r2SCAN+rVV10 predicts that a surface Ta atom (bonded to H and 10 Ta, and to Si of the adsorbate; 0.1 Å above the adsorbate-free surface's top heavy atom; Ta-Ta 2.75 to 3.60 Å, Ta-adsorbate Si 2.50 Å) beside reacted SiH3(NiPr2) (split into C6H14NSi (on Ta) and 3 × H (on Ta)) on Ta(110) (clean surface) (areal coverage of 0.81 per square nanometer) (remark: other products may be lower) has a r(Ta-H) of 2.01 angstrom.